GFN1-xTB (tight binding) predicts that ordered Sn$_{0.875}$Si$_{0.125}$ in P3m1, #156 (+0.75% (0001) biaxial strain) has a strain energy E$_{s}$ of 1.350 meV/atom and a mean biaxial stress (tension positive) of 0.876 GPa.
PET-OMat-S+D3(BJ) (machine-learned potential) gives α-cristobalite O$_{2}$Si (shear strain of +2.25% between the [110] and [001] directions) a strain energy E$_{s}$ of 1.551 meV/atom and a σ$_{shear}$ of 1.569 GPa.
GFN1-xTB (tight binding) predicts that AlAsGa$_{2}$P$_{2}$ in P3m1, #156 ([1$\bar{1}$00] axis strained uniaxially by +1%) has a strain energy E$_{s}$ of 0.614 meV/atom and a uniaxial stress σ (positive in tension) of 0.904 GPa.
r2SCAN gives TaW6 in C2/m (-1.2% biaxial strain in the (001) plane) a strain energy E$_{s}$ of 8.012 meV/atom and a mean biaxial stress (tension positive) of -6.807 GPa.
GFN1-xTB (tight binding) gives anatase TiO2 in I41/amd (+1% biaxial strain in the (001) plane) a strain energy E$_{s}$ of 1.329 meV/atom and a mean biaxial stress (tension positive) of 2.088 GPa.
LDA predicts that ordered Sn$_{0.5}$Ge$_{0.5}$O$_{2}$ in Cmmm, #65 (uniaxially strained by +4.5% along [100], zero transverse strain) has a strain energy E$_{s}$ of 27.02 meV/atom and a uniaxial stress σ (positive in tension) of 17.38 GPa.
PET-OMAD-S+D3(BJ) (machine-learned potential) predicts that ordered Hf$_{0.75}$Zr$_{0.25}$O$_{2}$ in C2/m, #12 (-2% (001) biaxial strain) has a strain energy E$_{s}$ of 8.544 meV/atom and a mean biaxial stress (tension positive) of -5.871 GPa.
PBEsol gives GeSb$_{2}$SnTe$_{5}$ in Cm, #8 (-1% (010) biaxial strain) a strain energy E$_{s}$ of 1.887 meV/atom and a mean biaxial stress (tension positive) of -0.995 GPa.
PET-MAD-S 1.6 (machine-learned potential) predicts that Cs$_{2}$Ge$_{3}$O$_{9}$Ti in P6$_{3}$/m, #176 (-0.75% (0001) biaxial strain) has a strain energy E$_{s}$ of 0.662 meV/atom and a mean biaxial stress (tension positive) of -0.941 GPa.
PET-OMAD-S (machine-learned potential) gives Ti3C2Ge in P63/mmc (-1.6% biaxial strain in the (0001) plane) a strain energy E$_{s}$ of 7.331 meV/atom and a mean biaxial stress (tension positive) of -6.274 GPa.
PET-OMat-S (machine-learned potential) gives Cr$_{3}$P in I$\bar{4}$2m, #121 (-1% (110) biaxial strain) a strain energy E$_{s}$ of 2.975 meV/atom and a mean biaxial stress (tension positive) of -4.334 GPa.
SevenNet-0 (machine-learned potential) predicts that ordered Cd$_{0.25}$Zn$_{0.75}$Se in Pmm2, #25 (+3.6% (100) biaxial strain) has a strain energy E$_{s}$ of 17.84 meV/atom and a mean biaxial stress (tension positive) of 3.121 GPa.
PBE+D3(BJ) predicts that CdCl$_{2}$ in R$\bar{3}$m, #166 (+1% (0001) biaxial strain) has a strain energy E$_{s}$ of 0.732 meV/atom and a mean biaxial stress (tension positive) of 0.628 GPa.
EAM (force field) predicts that Co$_{2}$Ni$_{2}$Pt in R3m, #160 (+3.6% (11$\bar{2}$0) biaxial strain, out-of-plane dimension fixed) has a strain energy E$_{s}$ of 35.15 meV/atom and a mean biaxial stress (tension positive) of 12.13 GPa.
PBE predicts that ordered CoGe$_{0.25}$Si$_{0.75}$ in R3, #146 ([1$\bar{1}$00] axis strained uniaxially by -2%) has a strain energy E$_{s}$ of 4.105 meV/atom and a uniaxial stress σ (positive in tension) of -5.779 GPa.
MACE-MPA-0 (machine-learned potential) gives ordered PdNiSi$_{0.5}$Ge$_{1.5}$ in Pm, #6 (+3.6% (001) biaxial strain) a strain energy E$_{s}$ of 17.21 meV/atom and a mean biaxial stress (tension positive) of 4.862 GPa.